Compound & Symmetry & Functional & Remark & Highest phonon wavenumber at q = 0 (without LO–TO splitting) [cm-1] \\
\hline
NbRuCo$_{2}$ & P4/mmm, #123 & DFT-PBEsol & without LO-TO splitting & 239 \\
Mg2Cd3S5 & I-4m2 & PET-OMAD-S (machine-learned potential) & without LO-TO splitting & 381 \\